BaAu2GeSeS3 [P1], electrons / HSE06 + spin-orbit coupling / maximum power factor per unit relaxation time (PF/τ) for Seebeck magnitudes ≥ 100 μV/K at 300 K 4.2 ×10¹⁰ W/(m K² s)
orthorhombic ZrPdSi [No. 62], n-type conduction / HSE06 + spin-orbit coupling / maximum S²σ/τ at 300 K 2.6 ×10¹⁰ W/(m K² s) / maximum S²σ/τ at 600 K 13 ×10¹⁰ W/(m K² s) / maximum S²σ/τ at 900 K 25 ×10¹⁰ W/(m K² s)
ZnPtTeO6 [P-31c], electrons / r2SCAN + spin-orbit coupling / maximum S²σ/τ at 300 K 12 ×10¹⁰ W/(m K² s) / maximum S²σ/τ at 600 K 25 ×10¹⁰ W/(m K² s) / maximum S²σ/τ at 900 K 32 ×10¹⁰ W/(m K² s)
AuS [C2/m], holes / r2SCAN + spin-orbit coupling (remark: The undoped crystal's own electrons and holes change the coefficient by 10 μV/K or more up to 10¹⁸ per cm³ at 600 K and up to 10¹⁹ at 900 K, and the second set's often at heavier doping and lower temperature too. Those values, of which some even have their sign reversed, hang on the gap, and on giving electrons and holes the same relaxation time. r2SCAN usually makes a gap too narrow. HSE06 gives these bands a gap of 1.00 eV) / maximum S²σ/τ at 300 K 12 ×10¹⁰ W/(m K² s) / maximum S²σ/τ at 600 K 39 ×10¹⁰ W/(m K² s) / maximum S²σ/τ at 900 K 72 ×10¹⁰ W/(m K² s)